Task: estimate the r2SCAN+rVV10 result for one Mn atom on free-standing monolayer 1H-WS2 with a vacancy of one W and all its six S neighbours (remark: this method missed its lab check; the empty opening is metastable).
Answer: −ΔE_ads at the most stable site, relative to the free atom 5.85 eV, E_f at the lowest-energy site (μ_Mn = bulk Mn) -2.40 eV and ΔE_min (ref. adatom on pristine sheet) -5.23 eV